Be_Ru in a-Ru50Ta50, mean over sites
functional: r²SCAN
remark: not checked against measurements; a learned potential made the glass; only 2 sites gave a value; sites were chosen for an easy hop of the host's atom
E_bind to an adjacent Ru vacancy (> 0 for attraction): -0.54 eV
barrier to jump into a neighbouring Ru vacancy: 0.63 eV

bare Mo(110) surface, band of the antisymmetric C-H stretch of CH3 bonded to Mo and Si (2 modes per cell) at the reacting site after the step SiMe3(NMe2) → SiMe3* + NMe2*, 1.1 nm² cell
functional: rev-vdW-DF2
remark: such values missed their lab check in r2SCAN+rVV10; the product may have lower forms
harmonic vibrational frequency (intensity-weighted average): 3008 cm-1

amorphous In-Ga-O with In:Ga = 2:1, nearest metal to an H on metal at interstitial H (charge -1)
functional: LAK on r2SCAN geometries
remark: such values missed their lab check, which had only other elements; a learned potential made the glass; some sites include a lasting rearrangement of the glass; most sites probably have a lower form
average absolute ¹¹⁵In quadrupole coupling constant C_Q over 21 sites occupied by In: 244 MHz
¹¹⁵In nuclear quadrupole coupling constant C_Q (absolute value, minimum over 21 indium sites): 90 MHz
largest ¹¹⁵In NMR quadrupolar coupling magnitude C_Q among 21 sites where the atom in question is indium: 444 MHz
1σ spread in the magnitude of C_Q(¹¹⁵In) across 21 In sites: 90 MHz
¹¹⁵In quadrupole coupling constant magnitude C_Q averaged over the 4 sites where the ¹¹⁵In bonds to 4 O and 1 H: 221 MHz
¹¹⁵In quadrupole coupling constant magnitude C_Q averaged over the 14 sites where the ¹¹⁵In bonds to 5 O and 1 H: 244 MHz

amorphous In-Ga-O with In:Ga = 1:2, O atom (neighbours Ga at 1.83 Å (which has 4 O), Ga at 1.89 Å (4 O), In at 2.16 Å (4 O)), defect-free, quenched sample 4, 1 eV broadening, energy scale calibrated to ZnO's measured peak
functional: r2SCAN with a full core hole
remark: such values missed their lab check; a learned potential made the glass
leading-edge position of the O K-edge XAS at σ_abs = 0.25 Mb: 532.56 eV
O K-edge XAS centroid (528–548 eV): 538.31 eV
position of the 1st of 3 absorption peaks at the O K edge: 534.5 eV
O K-edge XAS peak position (peak 2 of 3): 536.6 eV
O K-edge photoabsorption peak location (no. 3 of 3): 543.3 eV

CrSi2 (P6222), cleavage on the (0001) plane, C40 structure, cut between atomic planes 2.10 Å apart, with Cr and Si outermost on both sides
functional: r²SCAN
remark: on a k-mesh that may miss the band edges
theoretical Eg (rigid opening δ = 1.4 Å): 0.00 eV
theoretical Eg (rigid opening δ = 1.9 Å): 0.00 eV
theoretical Eg (rigid opening δ = 2.6 Å): 0.00 eV
theoretical Eg (rigid opening δ = 3.6 Å): 0.00 eV

reaction Rh(C2H4)2(acac)(g) + 47/4 O2(g) → Rh(s) + 9 CO2(g) + 15/2 H2O(g), acac: acetylacetonate
functional: ωB97M(2) with measured sublimation enthalpies
remark: the same calculation in ωB97M-V missed its lab check
298 K reaction enthalpy: -51.75 eV

amorphous Ga-Zn-O with Ga:Zn = 1:5, Zn atom (with a share of the trapped electrons; neighbours O at 1.99, 2.05 and 2.10 Å; nearest metal Zn at 2.61 Å; 1.9 Å from the defect) at an O vacancy holding one H (charge -1; as H on metal; the missing O was bonded to 4 Zn; nearest metals Zn at 1.9 Å, Zn at 2.0 Å, Zn at 2.1 Å, Zn at 2.2 Å and Zn at 3.4 Å)
functional: HSE06 ΔSCF on r2SCAN geometries
remark: not checked against measurements; a learned potential made the glass; it may ionize in a larger cell; metals trap two of the electrons, and in HSE06 such forms are almost never as stable as charge +1; without the cell's charged background, about 0.2 eV higher per unit of positive charge
ΔEB(Zn 2p) with respect to the pristine-film Zn average: -0.47 eV

amorphous Ga-Zn-O with Ga:Zn = 5:1, O atom (bonded to 4 Ga at 1.85 to 2.13 Å) (the higher in coupling of 2 such), defect-free, quenched sample 8
functional: LAK on r2SCAN geometries
remark: such values missed their lab check; a learned potential made the glass
¹⁷O QCC (C_Q): 2.17 MHz